Calculated properties

| Formula | System | Functional | Remark | Quadrupole coupling C_Q of ¹⁷O [MHz] |
|---|---|---|---|---|
| amorphous InGaZnO4 of low density (5.24 g/cm³) | O atom (bonded to 2 Ga and 2 Zn; 3.98 Å from the defect) at interstitial H (charge -1; as a hydroxyl; nearest metals In at 2.4 Å, In at 2.5 Å, Zn at 2.6 Å, Zn at 2.8 Å and Ga at 3.1 Å) | HSE06 on r2SCAN geometries | such values missed their lab check; a learned potential made the glass; metals trap two of the electrons, and in HSE06 such forms are almost never as stable as charge +1; includes a lasting rearrangement of the glass | 2.71 |